DFT results

L12 Au3Pd (space group Pm-3m), uniaxial [001] strain of +1.5%
functional: PBEsol
crystal density: 17.69 g/cm3
mean nearest-neighbour distance: 2.829 Å
shortest Pd–X distance (X in the first shell): 2.829 Å
first-shell Pd bond distance (max.): 2.860 Å
average lateral strain: -0.662 %

Ag3SBr (silver sulfide bromide) (space group R3)
functional: r²SCAN
crystal density: 6.469 g/cm3
mean nearest-neighbour distance: 2.583 Å
lattice parameter along the a axis: 6.765 Å
lattice parameter c: 8.463 Å

IMgPV (space group P4/mmm)
functional: PBE
crystal density: 4.508 g/cm3
mean nearest-neighbour distance: 2.756 Å
lattice parameter along the a axis: 3.947 Å
lattice parameter c: 5.512 Å
avg. NN distance at the I site (6 neighbors): 2.779 Å

HS2Ti (space group Cmcm)
functional: PBEsol
crystal density: 3.198 g/cm3
mean nearest-neighbour distance: 2.008 Å
lattice parameter along the a axis: 3.419 Å
b-axis lattice constant: 14.37 Å
lattice parameter c: 4.778 Å
avg. NN distance at the Ti site (6 neighbors): 2.428 Å

As2Cl12Cs4Mg (space group R-3m)
functional: PBEsol
crystal density: 3.434 g/cm3
mean nearest-neighbour distance: 2.649 Å
lattice parameter along the a axis: 7.303 Å
lattice parameter c: 35.53 Å
avg. NN distance at the Mg site (6 neighbors): 2.501 Å

TaTi2VSi4 (space group Pmmm)
functional: PBE
crystal density: 6.259 g/cm3
mean nearest-neighbour distance: 2.550 Å
lattice parameter along the a axis: 3.527 Å
b-axis lattice constant: 4.428 Å
lattice parameter c: 7.475 Å
avg. NN distance at the Ta site (12 neighbors): 2.791 Å

B1 zinc telluride
functional: r²SCAN
crystal density: 6.806 g/cm3
mean nearest-neighbour distance: 2.866 Å
lattice parameter along the a axis: 5.732 Å
avg. NN distance at the Zn site (6 neighbors): 2.866 Å
experiment: ZnTe (F-43m): density 5.7 g/cm³ (300 K)

HfN4Nb3 (space group C2/c)
functional: r²SCAN
crystal density: 9.816 g/cm3
mean nearest-neighbour distance: 2.206 Å
lattice parameter along the a axis: 6.014 Å
b-axis lattice constant: 10.42 Å
lattice parameter c: 6.303 Å
lattice parameter β (conventional cell): 118.5 deg